Calculated properties

freestanding HfO2 membrane with (110) faces and 8 cation layers, derived from the monoclinic P21/c polymorph, with 3 HF taken up on each face per 38 Å² cell by r2SCAN+rVV10 (remark: not checked against measurements) -> E_surf (mean of both faces, relative to the crystal and free HF at 0 K) -0.87 J/m², energy measured from the monoclinic (P21/c) bulk and a reservoir of free HF at 0 K -258.4 meV per cation, integral adsorption energy per HF, starting from the uncovered film (negative for exothermic uptake) -2.186 eV
freestanding Hf0.5Zr0.5O2 membrane with (111) faces and 2 cation layers, derived from the monoclinic P21/c polymorph, Hf and Zr in alternate planes, bare by PBEsol on r2SCAN+rVV10 geometries (remark: not checked against measurements) -> E_surf (mean of both faces) 1.31 J/m², excess energy over the monoclinic bulk crystal (space group P21/c) 1002.9 meV per cation, absolute vacuum-level difference between the two surfaces 0.02 eV
a free-standing (112) film of 8 cation layers cut from tetragonal (P42/nmc) ZrO2, indexed on a 3.6 × 3.6 × 5.2 Å cell, with 1 HF taken up on each face per 37 Å² cell by one-shot HSE06 on r2SCAN+rVV10 orbitals and geometries (remark: not checked against measurements; it may have no barrier to the lower form; only metastable) -> E_surf (mean of both faces, relative to the crystal and free HF at 0 K) 0.37 J/m², energy measured from the monoclinic (P21/c) bulk and a reservoir of free HF at 0 K 203.8 meV per cation, integral adsorption energy per HF, starting from the uncovered film (negative for exothermic uptake) -2.849 eV
unsupported (-201) thin film of β-phase (C2/m) Ga2O3 with a thickness of 6 cation layers, indexed on a 12.2 × 3.0 × 5.8 Å cell, 2×1 cell, with 2 H2O taken up on each face per 45 Å² cell by one-shot HSE06 on r2SCAN+rVV10 orbitals and geometries (remark: the same calculation in r2SCAN+rVV10 missed its lab check) -> E_surf (mean of both faces, relative to the crystal and free H2O at 0 K) -0.05 J/m², integral adsorption energy per H2O, starting from the uncovered film (negative for exothermic uptake) -1.396 eV
Pbcn TiO2 (001) slab model (α-PbO2 prototype, 4 cation layers, no substrate), indexed on a 4.5 × 5.5 × 4.9 Å cell, bare by r2SCAN on r2SCAN+rVV10 geometries (remark: not checked against measurements) -> E_surf (mean of both faces) 1.28 J/m², absolute vacuum-level difference between the two surfaces 0.00 eV
PtAl2(210) surface (space group Fm-3m, cubic), outer planes as cut: Al2/Pt/Al2/Pt at depths of 0.0/0.7/1.3/2.0 Å by RPBE//rev-vdW-DF2 (remark: not checked against measurements) -> E_surf (at mid-range chemical potentials) 1.38 J/m²
NiAl (space group Pm-3m, cubic), (5 4 -1) surface plane, unreconstructed, vicinal to (110) by r2SCAN+rVV10 on rescaled PBEsol geometries (remark: not checked against measurements) -> E_surf 2.21 J/m²
Mo3Al(211) surface (space group Pm-3n, cubic), outer planes as cut: Mo2/Al2Mo2/Mo2/Mo2 at depths of 0.0/0.5/1.0/2.0 Å by rev-vdW-DF2 (remark: not checked against measurements) -> E_surf 3.14 J/m²
Pbcn SnO2 (110) slab model (α-PbO2 prototype, 3 cation layers, no substrate), indexed on a 4.7 × 5.7 × 5.2 Å cell, bare by r2SCAN+rVV10 (remark: not checked against measurements) -> E_surf (mean of both faces) 1.71 J/m², formation energy from the bulk rutile polymorph (P42/mnm) 730.0 meV per cation, E_rel of the parent bulk (ref. bulk rutile, P42/mnm) 41.3 meV per cation, absolute vacuum-level difference between the two surfaces 0.00 eV
Pd2Si(10-10) surface (space group P-62m, hexagonal), outer planes as cut: Pd2Si/Pd/Si/Pd at depths of 0.0/1.5/1.9/2.2 Å by r2SCAN+rVV10//rev-vdW-DF2 (remark: not checked against measurements) -> E_surf 1.83 J/m²
freestanding (10-10)-oriented α-Al2O3 (corundum structure, R-3c) film 12 cation layers thick, indexed on a 4.8 × 4.8 × 13.0 Å cell, with 2 H2O taken up on each face per 62 Å² cell by LDA on r2SCAN+rVV10 geometries (remark: the same calculation in r2SCAN+rVV10 missed its lab check) -> E_surf (mean of both faces, relative to the crystal and free H2O at 0 K) 1.26 J/m², integral adsorption energy per H2O, starting from the uncovered film (negative for exothermic uptake) -2.574 eV
TiSi2(001) surface (space group Fddd, orthorhombic), axes: 4.8 × 8.3 × 8.5 Å by rev-vdW-DF2 (remark: not checked against measurements) -> E_surf 2.13 J/m²
Al3Ta(211) surface (space group I4/mmm, tetragonal), outer planes as cut: Al/Ta/Al/Al at depths of 0.0/0.4/0.8/1.3 Å, axes: 3.8 × 3.8 × 8.6 Å by rev-vdW-DF2 (remark: not checked against measurements) -> E_surf (at mid-range chemical potentials) 2.30 J/m², E_surf (Al-poor limit) 2.26 J/m², E_surf (Al-rich limit) 2.34 J/m²
IrSi(102) surface (space group Pnma, orthorhombic), outer planes as cut: Ir/Si/Ir/Si at depths of 0.0/0.6/0.9/1.0 Å, axes: 5.6 × 3.3 × 6.3 Å by RPBE//rev-vdW-DF2 (remark: not checked against measurements) -> E_surf 2.02 J/m²
a free-standing (11-20) film of 10 cation layers cut from wurtzite (P63mc) GaN, in-plane lattice relaxed, with areas as cut, bare by LDA on r2SCAN+rVV10 geometries (remark: not checked against measurements) -> E_surf (mean of both faces) 2.05 J/m², relative energy (bulk P63mc wurtzite taken as zero) 366.8 meV per cation, absolute vacuum-level difference between the two surfaces 0.00 eV
PtSi (space group Pnma), (011) surface, outer planes as cut: Si2/Pt2/Pt2/Si2 at depths of 0.0/0.9/1.2/2.1 Å, axes: 5.7 × 3.6 × 6.0 Å by rev-vdW-DF2 (remark: not checked against measurements) -> E_surf 1.33 J/m²
HfSi(210) surface (space group Pnma, orthorhombic), outer planes as cut: Hf2/Si2/Si2/Hf2 at depths of 0.0/0.2/1.9/2.0 Å, axes: 6.9 × 3.8 × 5.2 Å by r2SCAN+rVV10//rev-vdW-DF2 (remark: not checked against measurements) -> E_surf 2.92 J/m²
MoSi2(310) surface, C11b structure, unreconstructed, vicinal to (110) by r2SCAN+rVV10 on rescaled PBEsol geometries (remark: not checked against measurements) -> E_surf 2.89 J/m²